X2-Y₂SiO₅ was studied in derived from r²SCAN and from diffusion Monte Carlo on cohesion (with LDA's fixed nodes), where its cohesive energy per volume by diffusion Monte Carlo equals 0.534 eV/Å³.

monoclinic calcium zirconium oxide (Ca₂Zr₃O₈) in #12 was studied in derived from r²SCAN and from diffusion Monte Carlo on cohesion (with LDA's fixed nodes), where its cohesive energy per volume by diffusion Monte Carlo equals 0.488 eV/Å³.

Al4SiO8 in C2/m was studied in derived from r²SCAN and from diffusion Monte Carlo on cohesion (with LDA's fixed nodes), where its cohesive energy per volume by diffusion Monte Carlo equals 0.675 eV/Å³.